Calculated properties

MnPt₈ (I4/mmm) by r²SCAN => elongation of the crystal's equilibrium form 1.05, flatness of the equilibrium crystal shape 1, area fraction of the dominant facet family in the Wulff shape 63.8 %, mean surface energy of the equilibrium morphology 1.81 J/m2, formation energy ΔE_f for a 5 nm crystallite -0.022 eV per atom, Wadell sphericity of the Wulff polyhedron 0.92
Y₂SiSe (I4₁/amd) by r²SCAN => G 50 GPa, Young's modulus of elasticity 123 GPa
K₂HfF₆ (C2/c) by G0W0 from r2SCAN, before the exciton => calculated G0W0 band gap without excitonic effects 11.21 eV
MoRu₃ (P6₃/mmc), (101̄3) surface by r²SCAN => WF 4.4 eV
BaMn₂O₃ (Immm), (001) surface by r²SCAN => γ_surf 1.0 J/m2
Nb₅Te (Cmmm), (010) surface by the study of adsorption in HSE06+D4 (starting from r2SCAN's structures) => ΔE_H* (HSE06+D4) -1.09 eV, ΔE_N* (HSE06+D4) -3.08 eV, ΔE_H* − ΔE_N* at the HSE06-D4 level 1.99 eV
InSnO₂ (R3̄m) by r2SCAN+rVV10, at 300 K with vibrations => equilibrium volume at 300 K (r2SCAN + phonons) 15.80 Å3/atom
ScCd₃ (P6₃/mmc), (101̄0) surface by r²SCAN => γ_surf 0.8 J/m2
AlGeSe₃ (P3̄1m) by r2SCAN+rVV10 => calculated density 4.76 g/cc, energy above the convex hull of competing phases 12 meV per atom, E_coh 3.81 eV per atom
CsIOF₄ (Pnma) by HSE06 with spin-orbit coupling => calculated electronic band gap 6.5 eV
AgHg₂AlTe₄ (I4̄2m) by derived from HSE06, and from the study of doping limits (r2SCAN+rVV10, against HSE06's band edges) => energy difference between the n-type and p-type doping limits 0.54 eV
Ti₅As₃ (Pnma), (010) surface by r²SCAN => WF 4.1 eV